Crystal & Functional & Minimum interfacial distance [Å] & Interface dipole Δ [eV] \\
\hline
orthorhombic Y$_4$C$_5$(110) grown on tetragonal CaO$_2$(001) & r2SCAN+rVV10 & 2.09 & -0.72 \\
tetragonal Zr$_2$Ni(101) grown on trigonal SrMg$_2$As$_2$(10-11) & r2SCAN+rVV10 & 2.48 & 0.94 \\
hexagonal TaB$_2$(10-11) grown on monoclinic Gd$_3$BiO$_3$(001) & r2SCAN+rVV10 & 2.50 & 2.23 \\
cubic V$_3$Sb(111) grown on trigonal Nd$_2$O$_2$S(0001) & r2SCAN+rVV10 & 1.91 & 1.29 \\